First-principles data

SrVCoAs2 (space group I-4m2) was studied in DFT (r2SCAN), where its nearest neighbours (Co–As) equals 2.44 Å, its nearest neighbours (V–As) equals 2.44 Å and its nearest neighbours (Sr–As) equals 3.30 Å.
ordered Zr2.5Ti0.5In2 (space group P4/mmm) was studied in DFT (r2SCAN), where its nearest neighbours (Zr–Ti) equals 3.04 Å, its nearest neighbours (In–In) equals 3.13 Å and its nearest neighbours (Zr–Zr) equals 3.13 Å.
Mg3Pd4Sn2 (space group P-3m1) was studied in DFT (r2SCAN), where its nearest neighbours (Mg–Pd) equals 2.73 Å and its nearest neighbours (Pd–Sn) equals 2.78 Å.
Within r²SCAN+rVV10, Ag2SbTe2 (space group P-1) is found to have a nearest neighbours (Ag–Te) of 2.74 Å, a nearest neighbours (Sb–Te) of 2.82 Å and a nearest neighbours (Ag–Ag) of 2.85 Å.
Tm4Zn5Ge6 (space group Cmc21) was studied in DFT (r2SCAN), where its nearest neighbours (Zn–Ge) equals 2.48 Å, its nearest neighbours (Ge–Ge) equals 2.49 Å and its nearest neighbours (Tm–Ge) equals 2.85 Å.
Mg6IrPd5 (space group Cmmm) was studied in DFT (r2SCAN), where its nearest neighbours (Mg–Ir) equals 2.68 Å and its nearest neighbours (Mg–Pd) equals 2.70 Å.
Within r²SCAN+U+rVV10, KSrFeCl5 (space group C2/c) is found to have a nearest neighbours (Fe–Cl) of 2.32 Å, a nearest neighbours (Sr–Cl) of 2.77 Å and a nearest neighbours (K–Cl) of 3.01 Å.
Cs2PbICl3 (space group I4mm) was studied in r²SCAN+rVV10, where its nearest neighbours (Pb–Cl) equals 2.80 Å, its nearest neighbours (Pb–I) equals 3.25 Å and its nearest neighbours (Cs–Cl) equals 3.54 Å.
KCu2UBr8 (space group P-1) was studied in r²SCAN+U, where its nearest neighbours (Cu–Br) equals 2.26 Å, its nearest neighbours (U–Br) equals 2.74 Å and its nearest neighbours (K–Br) equals 3.35 Å.
Within DFT (r2SCAN), Ni8Pt2Sn (space group C2/m) is found to have a nearest neighbours (Ni–Ni) of 2.47 Å, a nearest neighbours (Ni–Pt) of 2.50 Å and a nearest neighbours (Ni–Sn) of 2.59 Å.
Within r²SCAN+rVV10, Rb6AlAs3 (space group P21/m) is found to have a nearest neighbours (Al–As) of 2.40 Å, a nearest neighbours (Rb–Rb) of 3.39 Å and a nearest neighbours (Rb–As) of 3.44 Å.
RbMgUCl6 (space group P-31c) was studied in r²SCAN+U, where its nearest neighbours (Mg–Cl) equals 2.53 Å, its nearest neighbours (U–Cl) equals 2.78 Å and its nearest neighbours (Rb–Cl) equals 3.31 Å.
Within DFT (r2SCAN), InNbTeO5(TeO3) (space group Pca21) is found to have a nearest neighbours (Nb–O) of 1.83 Å, a nearest neighbours (Te–O) of 1.89 Å and a nearest neighbours (In–O) of 2.15 Å.
RhAuAl2 (space group Amm2) was studied in DFT (r2SCAN), where its nearest neighbours (Rh–Al) equals 2.56 Å and its nearest neighbours (Au–Al) equals 2.67 Å.
AuSb5 (space group C2/m) was studied in r²SCAN+rVV10, where its nearest neighbours (Au–Sb) equals 2.73 Å and its nearest neighbours (Sb–Sb) equals 3.00 Å.
Cs2RbCrCl6 (space group Fm-3m) was studied in r²SCAN+U+rVV10, where its nearest neighbours (Cr–Cl) equals 2.35 Å, its nearest neighbours (Rb–Cl) equals 3.03 Å and its nearest neighbours (Cs–Cl) equals 3.82 Å.
CoNiPt (space group Imm2) was studied in DFT (r2SCAN), where its nearest neighbours (Co–Ni) equals 2.55 Å and its nearest neighbours (Ni–Pt) equals 2.57 Å.
NaLiMn2F6 (space group R3) was studied in r²SCAN+U, where its nearest neighbours (Li–F) equals 2.03 Å, its nearest neighbours (Mn–F) equals 2.07 Å and its nearest neighbours (Na–F) equals 2.18 Å.
TiTaCr (space group Amm2) was studied in DFT (r2SCAN), where its nearest neighbours (Cr–Cr) equals 2.44 Å, its nearest neighbours (Ti–Cr) equals 2.45 Å and its nearest neighbours (Ta–Cr) equals 2.88 Å.
Y6Si2SbTe3 (space group C2/m) was studied in r²SCAN+rVV10, where its nearest neighbours (Y–Si) equals 2.84 Å, its nearest neighbours (Y–Sb) equals 3.01 Å and its nearest neighbours (Y–Te) equals 3.08 Å.
Within r²SCAN+U, SrCoOsO6 (space group P312) is found to have a nearest neighbours (Co–O) of 1.88 Å, a nearest neighbours (Os–O) of 1.88 Å and a nearest neighbours (Sr–O) of 2.53 Å.
NbRh3Zn2 (space group P4/mmm) was studied in DFT (r2SCAN), where its nearest neighbours (Rh–Zn) equals 2.60 Å and its nearest neighbours (Nb–Rh) equals 2.67 Å.
Sr2Pd6GaAs (space group R-3m) was studied in DFT (r2SCAN), where its nearest neighbours (Pd–As) equals 2.41 Å, its nearest neighbours (Pd–Ga) equals 2.47 Å and its nearest neighbours (Sr–Pd) equals 3.21 Å.
InNbO4 (space group Cmcm) was studied in DFT (r2SCAN), where its nearest neighbours (Nb–O) equals 1.80 Å and its nearest neighbours (In–O) equals 2.12 Å.
RhSbO4 (space group Imma) was studied in DFT (r2SCAN), where its nearest neighbours (Sb–O) equals 1.99 Å and its nearest neighbours (Rh–O) equals 2.04 Å.
Within r²SCAN+rVV10, KTl3Br4 (space group Cmmm) is found to have a nearest neighbours (K–Br) of 3.26 Å and a nearest neighbours (Tl–Br) of 3.29 Å.
Within DFT (r2SCAN), Mg5Ir4Sn (space group C2/m) is found to have a nearest neighbours (Mg–Ir) of 2.65 Å, a nearest neighbours (Ir–Sn) of 2.69 Å and a nearest neighbours (Mg–Sn) of 2.75 Å.
Within DFT (r2SCAN), Na2Tl(CO3)(PO4) (space group P21/m) is found to have a nearest neighbours (C–O) of 1.25 Å, a nearest neighbours (P–O) of 1.53 Å, a nearest neighbours (Tl–O) of 2.21 Å and a nearest neighbours (Na–O) of 2.26 Å.
Fe2Pt3Cu (space group P4/mmm) was studied in DFT (r2SCAN), where its nearest neighbours (Fe–Pt) equals 2.65 Å and its nearest neighbours (Pt–Cu) equals 2.66 Å.
CsMgGaBr4 (space group P21/m) was studied in r²SCAN+rVV10, where its nearest neighbours (Mg–Br) equals 2.46 Å, its nearest neighbours (Ga–Br) equals 2.83 Å and its nearest neighbours (Cs–Br) equals 3.55 Å.
Within DFT (r2SCAN), C14 TiCr2 is found to have a nearest neighbours (Cr–Cr) of 2.38 Å and a nearest neighbours (Ti–Cr) of 2.78 Å.
Within DFT (r2SCAN), Pd4Cu3In2 (space group C2/m) is found to have a nearest neighbours (Cu–Cu) of 2.50 Å, a nearest neighbours (Cu–In) of 2.69 Å and a nearest neighbours (Pd–Cu) of 2.69 Å.